Calculations on HfSn3O8 in Cmmm, orthorhombic ((001) biaxial strain, ε = -1%) with DFT-PBE yield a lowest Γ-point phonon frequency excluding acoustic modes (imaginary reported as negative) of 94.84 1/cm, an orientationally averaged electronic relative permittivity εr,∞ of 4.570 and a static refractive index n(0) averaged over directions of 2.138.
Calculations on gamma-TiCu in P4/nmm with SCAN yield a theoretical band gap of 0.00 eV.